Calculations on Cl2Sr2Te [P-3m1] with WC yield a bulk modulus K of 37 GPa.